Formula; Case; Method; Remark; Result
OH-terminated amorphous HfO₂ (6.7 OH nm⁻²); "reaction O-H* + HfCp(NMe2)3 → O-Hf(C5H5)(NMe2)2* + HNMe2 (HfCp(NMe2)3 = (cyclopentadienyl)tris(dimethylamido)hafnium) at a full inhibitor layer of trimethoxy(phenyl)silane (bound by SiPh(OMe)3 + H* → SiC8H11O2* + CH4O; 2.5 per nm²), less one molecule per cell,, 1.19 nm² cell, gas at 10 Pa"; transition-state theory on ωB97M-V//r2SCAN+rVV10; "not checked against measurements; a surface atom is drawn up, over an unknown barrier; an unconfirmed saddle; one patch of a glass that a learned potential made; the reference layer relaxed to a lower form; the top may be a constrained point on the way into the layer; with estimated vibrations"; "log10(net TOF / s⁻¹) at 150 °C, without competing reactions -6.7; log10(net TOF / s⁻¹) at 250 °C, without competing reactions -6.3; log10(net TOF / s⁻¹) at 350 °C, without competing reactions -6.0"
TiN(111) fully covered by F atoms sitting where the next N layer would be; reaction Ru(dmbd)(CO)3 → Ru(dmbd)(CO)2* + CO (Ru(dmbd)(CO)3 = tricarbonyl(2,3-dimethylbutadiene)ruthenium), 0.93 nm² cell; rev-vdW-DF2//r2SCAN+rVV10; "r2SCAN+rVV10 missed its lab check on barriers; a higher saddle may lie on the way"; "E_a from the adsorbed state 1.75 eV; E_TS − E(separated reactants) 1.29 eV"
bare Cu(111); "tricarbonyl(1,3-cyclohexadiene)ruthenium adsorbed on a full inhibitor layer of acetic acid (bound by AcOH → C2H3O2* + ½ H2; 6.7 per nm²), 1.48 nm² cell, gas at 10 Pa"; transition-state theory on rev-vdW-DF2//r2SCAN+rVV10; "not checked against measurements; with estimated vibrations"; log10(θ) at adsorption-desorption equilibrium for the intact molecule, 250 °C, reactions ignored -11.8
clean W(110); "reaction Ru(tmm)(CO)3 → Ru(tmm)(CO)3* (between the inhibitors; Ru(tmm)(CO)3 = tricarbonyl(trimethylenemethane)ruthenium) at a full inhibitor layer of butanal (bound by butanal → C4H7O* + ½ H2; 4.0 per nm²), less one molecule per cell,, 1.48 nm² cell, gas at 10 Pa"; transition-state theory on rev-vdW-DF2//r2SCAN+rVV10; "not checked against measurements; from a constrained structure, not a true saddle; the inhibitors move aside, over an unknown barrier; the top may be a constrained point on the way into the layer; the top may be too high; with estimated vibrations"; "log10(net TOF / s⁻¹) at 150 °C, without competing reactions -7.0; log10(net TOF / s⁻¹) at 250 °C, without competing reactions -6.3; log10(net TOF / s⁻¹) at 350 °C, without competing reactions -5.7"
amorphous SiO2 with 4.1 OH per nm²; "dicarbonyl(methylcyclopentadienyl)(nitrosyl)molybdenum adsorbed on a full inhibitor layer of (dimethylamino)trimethylsilane (bound by SiMe3(NMe2) + H* → SiC3H9* + C2H7N; 2.8 per nm²), 1.45 nm² cell, gas at 10 Pa"; transition-state theory on optB88-vdW//r2SCAN+rVV10; "not checked against measurements; one patch of a glass that a learned potential made; the slab has a lower form; with estimated vibrations"; log10(θ) at adsorption-desorption equilibrium for the intact molecule, 250 °C, reactions ignored -7.4
Ru(0001)-(1×1)-H with H in fcc sites; inhibitor layer of butanethiol (bound by BuSH → C4H9S* + ½ H2), 1.57 nm² cell, 0.6 molecules per nm²; r2SCAN+rVV10; this layer may not form; "fraction of surface area covered by the molecules' vdW spheres 0.20; maximum pinhole diameter 9.5 angstrom; average height of each molecule's highest atom above the surface 5.7 angstrom"